{"compound": "isolated Ta adatom on Rh(111) under 3% biaxial compressive strain", "method": "RPBE", "remark": "the same calculation in r2SCAN+rVV10 missed its lab check on metal adatoms", "energy change on adsorbing an isolated atom on the surface (negative if bound) [eV]": -7.042}
{"compound": "lone Zn ad-atom directly on InAs(110), with no layer in between", "method": "PBEsol", "remark": "the same calculation in r2SCAN+rVV10 missed its lab check on metal adatoms", "energy change on adsorbing an isolated atom on the surface (negative if bound) [eV]": -0.918}
{"compound": "single W adatom on Cu(111) with 0.25 ML Mg substituted into the top layer", "method": "r2SCAN+rVV10", "remark": "this method missed its lab check on metal adatoms; functionals disagree on its spin; the added element's arrangement is assumed", "energy change on adsorbing an isolated atom on the surface (negative if bound) [eV]": -3.625}
{"compound": "B monomer on Ta(110)", "method": "r2SCAN+rVV10", "remark": "not checked against measurements", "energy change on adsorbing an isolated atom on the surface (negative if bound) [eV]": -6.666}
{"compound": "single manganese adatom supported on monolayer ZrS2 in the 1T phase", "method": "r2SCAN+rVV10", "remark": "this method missed its lab check on metal adatoms; may depend on the cell and k-mesh", "energy change on adsorbing an isolated atom on the surface (negative if bound) [eV]": -2.866}
{"compound": "single Hf adatom on one-layer WSe2", "method": "r2SCAN+rVV10", "remark": "this method missed its lab check on metal adatoms; the adatom is metastable, as it's lower once it enters or rearranges the surface", "energy change on adsorbing an isolated atom on the surface (negative if bound) [eV]": -1.757}
{"compound": "isolated Pt adatom on Pt(111) carrying one S atom per four surface atoms", "method": "r2SCAN+rVV10", "remark": "this method missed its lab check on metal adatoms; the program warned about an electronic state; the added element's arrangement is assumed", "energy change on adsorbing an isolated atom on the surface (negative if bound) [eV]": -4.401}
{"compound": "Fe monomer on Ir(100)", "method": "r2SCAN+rVV10", "remark": "this method missed its lab check on metal adatoms", "energy change on adsorbing an isolated atom on the surface (negative if bound) [eV]": -5.511}
{"compound": "lone Si ad-atom directly on RuO2(110), with no layer in between", "method": "r2SCAN+rVV10", "remark": "not checked against measurements; the slab's magnetism may be an artefact", "energy change on adsorbing an isolated atom on the surface (negative if bound) [eV]": -5.720}
{"compound": "Re monomer on Ti(0001)", "method": "r2SCAN+rVV10", "remark": "this method missed its lab check on metal adatoms", "energy change on adsorbing an isolated atom on the surface (negative if bound) [eV]": -6.207}
{"compound": "isolated In adatom on H-terminated Si(100)-(2×1) (one H per dimer atom)", "method": "HSE06+D3(BJ)//r2SCAN+rVV10", "remark": "the same calculation in r2SCAN+rVV10 missed its lab check on metal adatoms; D3's coefficients switch near this geometry; may depend on the cell and k-mesh", "energy change on adsorbing an isolated atom on the surface (negative if bound) [eV]": -1.281}
{"compound": "a single Mg adatom on W(110)", "method": "PBEsol", "remark": "the same calculation in r2SCAN+rVV10 missed its lab check on metal adatoms", "energy change on adsorbing an isolated atom on the surface (negative if bound) [eV]": -2.294}
{"compound": "a single O adatom on monolayer 1T-PtSe2", "method": "rev-vdW-DF2", "remark": "not checked against measurements", "energy change on adsorbing an isolated atom on the surface (negative if bound) [eV]": -3.218}
{"compound": "single Mn adatom on one-layer WS2", "method": "HSE06+D3(BJ)//r2SCAN+rVV10", "remark": "the same calculation in r2SCAN+rVV10 missed its lab check on metal adatoms; functionals disagree on its spin", "energy change on adsorbing an isolated atom on the surface (negative if bound) [eV]": -0.442}
{"compound": "a single Ni adatom on Ru(10-10)", "method": "r2SCAN+rVV10", "remark": "this method missed its lab check on metal adatoms; the slab's magnetism may be an artefact", "energy change on adsorbing an isolated atom on the surface (negative if bound) [eV]": -4.503}
{"compound": "C monomer on Nb(110)", "method": "PBEsol", "remark": "not checked against measurements; the adatom is metastable, as it's lower once it enters or rearranges the surface", "energy change on adsorbing an isolated atom on the surface (negative if bound) [eV]": -8.923}
{"compound": "a single Os adatom on monolayer MoTe2", "method": "PBEsol", "remark": "the same calculation in r2SCAN+rVV10 missed its lab check on metal adatoms; the adatom is metastable, as it's lower once it enters or rearranges the surface", "energy change on adsorbing an isolated atom on the surface (negative if bound) [eV]": -3.653}
{"compound": "single Pt adatom on graphene with its in-plane lattice constant expanded by 3% in both directions", "method": "r2SCAN+rVV10", "remark": "this method missed its lab check on metal adatoms", "energy change on adsorbing an isolated atom on the surface (negative if bound) [eV]": -1.974}
{"compound": "O monomer on Os(0001)", "method": "r2SCAN+rVV10", "remark": "not checked against measurements", "energy change on adsorbing an isolated atom on the surface (negative if bound) [eV]": -5.798}
{"compound": "Ga monomer on Ag(111)", "method": "r2SCAN+rVV10", "remark": "this method missed its lab check on metal adatoms", "energy change on adsorbing an isolated atom on the surface (negative if bound) [eV]": -2.402}
{"compound": "a single Ir adatom on Al(110)", "method": "r2SCAN+rVV10", "remark": "this method missed its lab check on metal adatoms; the adatom is metastable, as it's lower once it enters or rearranges the surface", "energy change on adsorbing an isolated atom on the surface (negative if bound) [eV]": -8.477}
{"compound": "lone P ad-atom directly on AlN(10-10), with no layer in between", "method": "HSE06+D3(BJ)//r2SCAN+rVV10", "remark": "not checked against measurements", "energy change on adsorbing an isolated atom on the surface (negative if bound) [eV]": -3.052}
{"compound": "lone Mg ad-atom directly on InP(110), with no layer in between", "method": "r2SCAN+rVV10", "remark": "this method missed its lab check on metal adatoms; the adatom is metastable, as it's lower once it enters or rearranges the surface", "energy change on adsorbing an isolated atom on the surface (negative if bound) [eV]": -1.819}